Calculated properties

Cu(acac)2 adsorbed on hydroxylated α-Al2O3(0001), with 15.3 bridging OH per nm², coverage 0.73 per nm², intact by r2SCAN+rVV10 => E_def,surf 0.14 eV, deformation energy of the adsorbate 0.18 eV, E_int between the deformed adsorbate and surface -2.24 eV, nonlocal dispersion contribution to the adsorption energy -0.88 eV
HBr adsorbed on β-Si3N4(0001) with 6.0 NH2 and 6.0 NH per nm², coverage 0.67 per nm², intact by r2SCAN+rVV10 (remark: at best metastable, as a reacted form is lower in r2SCAN+rVV10) => E_def,surf 0.01 eV, deformation energy of the adsorbate 0.00 eV, E_int between the deformed adsorbate and surface -0.20 eV, nonlocal dispersion contribution to the adsorption energy -0.11 eV, ΔZPE_ads 0.03 eV, highest harmonic wavenumber of the adsorbate 2598 cm-1
pyridine on clean Ni(111), coverage 1.20 per nm², intact by r2SCAN+rVV10 => E_def,surf 0.25 eV, deformation energy of the adsorbate 0.86 eV, E_int between the deformed adsorbate and surface -3.02 eV, nonlocal dispersion contribution to the adsorption energy -0.65 eV
EtOH adsorbed on α-cristobalite SiO2(101) with 4.9 Si-CH3 per nm², coverage 0.61 per nm², intact by r2SCAN+rVV10 => E_def,surf 0.03 eV, deformation energy of the adsorbate 0.00 eV, E_int between the deformed adsorbate and surface -0.46 eV, nonlocal dispersion contribution to the adsorption energy -0.19 eV